inverse spinel SnZn2O4 (Imma, No. 74), tin vacancy defect by r²SCAN with HSE06 band edges (remark: further charges may be stable) -> (+1/0) thermodynamic transition level above the valence band edge 0.70 eV, (+1/0) thermodynamic transition level below the conduction band edge 2.11 eV, (0/−1) thermodynamic transition level above the valence band edge 1.17 eV, (0/−1) thermodynamic transition level below the conduction band edge 1.65 eV, (−1/−2) thermodynamic transition level above the valence band edge 1.27 eV, (−1/−2) thermodynamic transition level below the conduction band edge 1.54 eV
ferroelectric orthorhombic HfO2, aluminum atom occupying a hafnium lattice site by r²SCAN with HSE06 band edges (remark: further charges may be stable) -> (+1/−1) thermodynamic transition level above the valence band edge 1.10 eV, (+1/−1) thermodynamic transition level below the conduction band edge 4.98 eV